Within SevenNet-l3i5 (machine-learned potential), Ca2Au5Al2 (P4/mmm, tetragonal) (+1% equibiaxial strain in (100)) is found to have a strain energy per atom of 0.617 meV/atom and an average in-plane normal stress (+ tensile, − compressive) of 0.460 GPa.
Within MACE-MPA-0+D3(BJ) (machine-learned potential), Cs2HfBr5I (I4mm, tetragonal) (-2% equibiaxial strain in (110)) is found to have a strain energy per atom of 2.389 meV/atom and an average in-plane normal stress (+ tensile, − compressive) of -0.511 GPa.